Computed values

We ran B3LYP-D4/C-PCM on the second transition state in the aqueous cleavage of the Si-C bond of SiF3-CH2SiH3 (a cluster model of SiC or SiCO) by HF (3 further explicit waters, etchant at 1 mol/L, associative path; at this point: Si-O forms, Si-C breaks and 2 H transfers) and found that its d(Si–C) for the bond to the leaving group is 1.986 Å, its imag. freq. (abs. value) is 1093 cm⁻¹, its d(Si–O) of the forming bond is 3.130 Å and its angle of the bond being formed to the leaving-group bond is 57 deg.